First-principles data

Calculations on Mg₃AuGa₅ (#189) with DFT-r2SCAN yield an energy of formation of -0.2 eV/atom.

With r2SCAN+rVV10, we obtain for Si₂P₄O₃F₂ (#2) an energy of formation of -2.0 eV/atom.

Calculations on RaBeCl₄ (#88) with DFT-PBEsol yield an energy of formation of -2.0 eV/atom.

With DFT-r2SCAN, we obtain for YZrNi2H6 (Amm2) an energy of formation of -0.5 eV/atom.